First-principles data

formula & symmetry & system & functional & remark & defect formation energy [eV] \\
\hline
SnGe2Si3N8 & Imm2 & neutral Si vacancy (4-fold site), 28-atom cell, from the pure elements & PET-OMat-S+D3(BJ) (machine-learned potential) & doubtful: the cell, or its vacuum, may be too small for this result & 8.3 \\
La3ScSn12 & P4/mmm & neutral carbon interstitial defect (C_{i}), relative to the pure elements, supercell of 32 atoms & AM05 & doubtful: it includes the strain energy of another functional's geometry & 2.2 \\
CaLaCo4 & F-43m & neutral calcium-on-lanthanum antisite defect (Ca_{La}), relative to the pure elements, supercell of 24 atoms & HSE06 & doubtful: it includes the strain energy of another functional's geometry & -2.1 \\
LiPdH & P4/mmm & neutral H vacancy, 48-atom cell, from the pure elements & r2SCAN & - & 0.2 \\